Calculated properties

DFT-r2SCAN predicts that Y8NTe4S3 [R-3m, no. 166] has a mean Bader effective charge QB of Y of 1.66 e, a mean Bader effective charge QB of N of -2.18 e, a mean Bader effective charge QB of Te of -1.42 e and a mean Bader effective charge QB of S of -1.80 e.
DFT-r2SCAN predicts that Sc6CoSn2 [P-62m, no. 189] has a mean Bader effective charge QB of Sc of 1.29 e, a mean Bader effective charge QB of Co of -3.30 e and a mean Bader effective charge QB of Sn of -2.23 e.
DFT-r2SCAN gives Pa2ScB6C3 [P6/mmm] a protactinium 6d occupation number per atom of 2.4, a protactinium 5f occupation number per atom of 1.7, a Pa 5f-band center vs. EF (occupied states) of -1.59 eV, a scandium 3d occupation number per atom of 1.8, a Sc 3d-band center vs. EF (occupied states) of -3.18 eV and a boron 2p occupation number per atom of 2.4.
r²SCAN+rVV10 gives Cs2Ce2CdS6 [C2/m, no. 12] a formation energy of -1.67 eV atom⁻¹.
DFT-r2SCAN gives Cs3Ca2F7 [I4/mmm, no. 139] a modulus of rigidity of 20.0 GPa, a Young's modulus of 51.9 GPa, a transverse contraction ratio of 0.30, a crystal density of 4.19 g/cm3, a bulk modulus B of 42.9 GPa and a universal anisotropic index of 0.95.
r²SCAN+U predicts that ScHfWO6 [P42nm] has a mean W spin magnetic moment including the spin polarization it induces of 1 μ_B.
DFT-r2SCAN predicts that YCu4Zn8 [I4/mmm, no. 139] has an yttrium 4d occupation number per atom of 2.9, an Y 4d-band center vs. EF (occupied states) of -2.22 eV, a copper 3d occupation number per atom of 9.8, a Cu 3d-band center vs. EF (occupied states) of -3.35 eV, a zinc 3d occupation number per atom of 10 and a Zn 3d-band center vs. EF (occupied states) of -7.54 eV.
DFT-r2SCAN gives YFeGa5 [P4/mmm, no. 123] a log-log slope of magnetic moment versus volume of 1.45 and a bulk modulus B of 84.1 GPa.